Simulation summary

monoclinic ZrO2 [P21/c], Ni on Zr's site, charge +1, spin 1/2, about C1 symmetry, nucleus: Ni with 6 O at 1.84 to 2.05 Å, part of the defect, 1.93 Å from the atom with the most spin / PBEsol on HSE06 geometries (remark: transition-metal guests' couplings missed their lab check; a lower, rearranged state exists; the orbital term is left out, and may be large) / ⁶¹Ni anisotropic hyperfine interaction constant b (A∥ = a + 2b) -3.43 MHz
HfSiO4 [I4_1/amd], Ni substitutional on Hf (Ni_Hf), charge 0, spin 1, about C1 symmetry, nucleus: Ni with 6 O at 2.02 to 2.21 Å, part of the defect and with the most spin / r2SCAN on HSE06 geometries (remark: transition-metal guests' couplings missed their lab check; the orbital term is left out, and may be large) / ⁶¹Ni anisotropic hyperfine interaction constant b (A∥ = a + 2b) 2.53 MHz